{"formula": "fluorite-type AuGa2", "case": "neutral V_Au center, 24-atom simulation cell", "xc": "r²SCAN", "remark": "doubtful", "DOS near EF (about ±0.4 eV) [states/eV per atom]": 0.324}
{"formula": "HfTiSi2", "sg": "Pmn21", "case": "(100) surface, 3.7 Å film", "xc": "optB88-vdW", "remark": "doubtful: it includes the strain energy of another functional's geometry", "specific surface energy [J m-2]": 2.01}